Crystal  Symmetry  System  Functional  Remark  Result  measured
ordered Hg0.5Cd0.5Te  No. 115  -  GGA-PBEsol  -  V/N 34.4 Å^3/atom  -
rock-salt LiCl  No. 225  (110) face, 9.1 Å slab  GGA-PBE  -  ionization energy 6.68 eV  -
Ge11AsSi4  No. 8  middle dopant–dopant configuration  GGA-PBEsol  -  calculated E_LUMO − E_HOMO 0.000 eV  -
ordered Sc0.125Al0.875N  No. 6  neutral scandium-on-aluminum antisite (Sc_Al) (site 4 of 7), calculated in a cell of 32 atoms  r²SCAN  -  calculated width of the largest electronic gap close to EF 4.411 eV; calculated E_LUMO − E_HOMO 4.411 eV  -
Si2CGe  No. 115  (100) face, 8.7 Å slab  GGA-PBEsol  -  surface energy 0.96 J/m^2  -
Ga2HfMoO8  No. 8  -  r²SCAN  doubtful  directional harmonic mean hole mass ⟨1/mh*⟩⁻¹ 3.861 m_0  -
rock-salt NbC  No. 225  (001) face, 11.2 Å slab  LDA  -  WF 4.03 eV  NbC (Fm-3m): work function = 4.02 eV (298 K)
AgGaSeTe  No. 8  -  GGA-PBEsol  -  mean density of states in a window of roughly ±0.2 eV centred on EF 0.414 states/eV per atom; mean Fermi velocity ⟨vF⟩ 6.839 10⁵ m/s  -
Na5CoSO2  No. 123  neutral boron interstitial (B_i), 36-atom simulation cell, with respect to the elemental phases  GGA-PBE  -  defect formation energy 2.10 eV  -
romarchite (SnO)  -  atomically thin sheet, thickness 1 layer  LDA  -  cleaving energy 0.50 J/m^2  -
MoSTe  No. 186  atomically thin sheet, thickness 1 layer  r²SCAN  doubtful  electron affinity 3.30 eV  -
MnFe2Co  No. 99  (110) face, 8.0 Å slab  rev-vdW-DF2  -  mean density of states in a window of roughly ±0.2 eV centred on EF 1.300 states/eV per atom; spin polarization near the Fermi level 12.59 %; largest atomic spin magnetic moment 3.080 μ_B  -
GaAlP2  Pmc21  (010) surface, 13.3 Å film  PBE+D3  -  electron affinity 3.80 eV  -
MoP  No. 187  (11-20) face, 6.4 Å slab  GGA-PBE  doubtful: it includes the strain energy of another functional's geometry  surface energy 2.42 J/m^2  -
Li2LuCl5  I4/m  (100) surface, 12.1 Å film  RPBE  -  electron affinity 3.74 eV  -
CoNi5Cu2  Pm  -  EAM (force field)  -  modulus of rigidity (Hill average) 77.87 GPa; Hill-averaged Young's modulus 201.5 GPa; highest zone-center phonon frequency of the computed cell 314.1 cm-1; enthalpy of mixing ΔH_mix from the R-3m end members Ni3Cu and Co3Cu 0.459 meV per atom  -
Ti4CdAlC2  No. 187  (11-20) face, 7.6 Å slab  GGA-PBEsol  -  mean density of states in a window of roughly ±0.2 eV centred on EF 0.853 states/eV per atom  -
AgInPCl  No. 8  magnesium on the indium site (Mg_In), ε_biaxial = +4.5%, strain plane (10-10) in the ordered-cell basis, Mg doping level 25%  GGA-PBE  -  length of lattice vector a 6.863 Å; unit cell dimension b 4.401 Å; unit cell dimension c 7.405 Å; ⟨d⟩ from the doped site to its 4 NNs 2.542 Å; relative change in volume per atom -4.116 %  -
R8 Si  -  neutral silicon vacancy (V_Si) (site 1 of 2), 32-atom simulation cell, with respect to the elemental phases  GGA-PBE  -  defect formation energy 2.62 eV  -
Fe3Co2Ni3  No. 6  -  GGA-PBEsol  -  total magnetic moment per atom 1.54 μB per atom  -
ordered PbGe3S1.5Se2.5  -  atomically thin sheet  r²SCAN  -  directional harmonic mean hole mass ⟨1/mh*⟩⁻¹ 0.483 m_0  -
Ga3PAs2  No. 44  (010) face, 11.8 Å slab  GGA-PBEsol  -  surface energy 0.70 J/m^2  -
Re2AlB2  Cmmm  -  SCAN  -  mean density of states in a window of roughly ±0.4 eV centred on EF 0.275 states/eV per atom  -
anatase HfO2  -  (110) face, 7.0 Å slab  CHGNet 0.3.0 (machine-learned potential)  -  surface energy 1.55 J/m^2  -